DFT results

1. Zr4Pt7Ge6 (zirconium platinum germanide) [Im-3m, #229]: SCAN (remark: doubtful: it includes the strain energy of another functional's geometry) energy of formation -0.89 eV per atom
2. Ba2TiGeO6 [P4/mmm, #123]: r²SCAN energy of formation -2.93 eV per atom
3. ordered Ga0.5Al0.5N [P-3m1, #164]: MACE-MPA-0+D3(BJ) (machine-learned potential) energy of formation -0.90 eV per atom
4. Ag2ScAlO4 [R-3m]: PBEsol energy of formation -2.15 eV per atom
5. ZnIn2GeO6 [P4/mmm]: MACE-MPA-0 (machine-learned potential) energy of formation -1.12 eV per atom
6. Hf6MnAs2 (hafnium manganese arsenide) [P-62m, #189]: HSE06 (remark: doubtful: it includes the strain energy of another functional's geometry) energy of formation -0.56 eV per atom
7. Ti2Rh2Co2ZnAl [Fmm2]: LDA (remark: doubtful: it includes the strain energy of another functional's geometry) energy of formation -0.65 eV per atom
8. AgBSe2 [I-42d, #122]: HSE06 energy of formation -0.16 eV per atom
9. Na3MnCl5 (sodium manganese chloride) [I4/mcm, #140]: HSE06 energy of formation -1.72 eV per atom
10. V-Pd compound VPd [P4/mmm, #123]: RPA@PBEsol (remark: doubtful: it includes the strain energy of another functional's geometry) energy of formation -0.27 eV per atom
11. Zn2P2O7 [P21/c]: r²SCAN energy of formation -2.18 eV per atom [lab value: Zn2P2O7 (C2/c): formation enthalpy -600 kcal/mol (single crystal, 298.15 K)]
12. ordered Sn0.5Si0.5O2 [P312, #149], P312 order with 88% unlike pairs: MACE-MPA-0+D3(BJ) (machine-learned potential) energy of formation -2.20 eV per atom
13. GdPt3Ge (gadolinium platinum germanide) [P4mm, #99]: r²SCAN energy of formation -0.97 eV per atom
14. Rb2LiAuH6 [I4/mmm]: HSE06 energy of formation -0.17 eV per atom
15. LuTaO4 [I41/a]: PBEsol energy of formation -3.30 eV per atom
16. CdIn4Sb4S [R3m, #160]: PET-OMat-S (machine-learned potential) energy of formation -0.19 eV per atom
17. HfTiTe4 [Imma]: PET-OMat-S (machine-learned potential) (remark: doubtful: it includes the strain energy of another functional's geometry) energy of formation -0.72 eV per atom
18. CaNbVO6 (calcium niobium vanadium oxide) [P-1, #2], P-1 order with 33% unlike pairs: r²SCAN energy of formation -3.00 eV per atom
19. Ta2V2CrRh [P-1]: mBEEF (remark: doubtful: it includes the strain energy of another functional's geometry) energy of formation -0.15 eV per atom
20. Co3PtSe4S4 [C2/m, #12]: r²SCAN+rVV10 energy of formation -0.40 eV per atom
21. Cd-Ni compound CdNi2 [Pnma, #62]: PBEsol energy of formation 0.10 eV per atom
22. Mo-Co compound MoCo7 [P-6m2, #187]: MS-B86bl (remark: doubtful) energy of formation 0.07 eV per atom
23. W2GaC [P63/mmc]: BLYP energy of formation 0.11 eV per atom
24. Ni-Ag-Sn compound NiAgSn6 [P3, #143]: PBEsol energy of formation -0.03 eV per atom
25. HgS (mercury(II) sulfide) [P63/mmc, #194]: HSE06+D3(BJ) energy of formation -0.07 eV per atom [lab value: HgS (α (cinnabar), P3121): formation enthalpy -58.2 kJ/mol (298 K)]
26. 18R-zinc monosulfide: HSE06 (remark: doubtful: it includes the strain energy of another functional's geometry) energy of formation -0.94 eV per atom [lab value: ZnS (phase not stated): formation enthalpy -202.9 kJ/mol (298 K)]
27. ZrMoSi (zirconium molybdenum silicide) [Pnma, #62]: AM05 (remark: doubtful: it includes the strain energy of another functional's geometry) energy of formation -0.79 eV per atom
28. CaZrN2 [R-3m]: RPA@r²SCAN energy of formation -1.65 eV per atom
29. BaMgAsH [P4/nmm, #129]: r²SCAN energy of formation -0.99 eV per atom
30. LaTlSeTe [P-6m2, #187]: HSE06 energy of formation -1.47 eV per atom
31. Mg2Ge3 (magnesium germanide) [C2/m, #12]: HSE06 energy of formation 0.08 eV per atom
32. Mg3NiO4 (magnesium nickel oxide) [Cmmm, #65]: LDA (remark: doubtful: it includes the strain energy of another functional's geometry) energy of formation -2.53 eV per atom